Calculated properties

TiN(111) with a full O layer on the sites of the next N layer and one third of the O terminated by H, versus amorphous SiO₂ (4.1 OH/nm²), initial uptake of bis(acetylacetonato)dicarbonylruthenium with no inhibitor, at 10 Pa precursor; transition-state theory on optB88-vdW//r²SCAN+rVV10 (no better than guessing on published processes) (remark: r2SCAN+rVV10 missed its lab check on sticking probabilities; first steps on ideal surfaces, not a film's selectivity; one patch of a glass that a learned potential made; the slab has a lower form; this approach missed its lab check on selectivity; uptake on SiO2 is rough; uptake on oxidised TiN is rough); log10(rate on oxidised TiN / rate on SiO₂) at 250 °C 2.4; log10(rate on oxidised TiN / rate on SiO₂) at 350 °C 0.9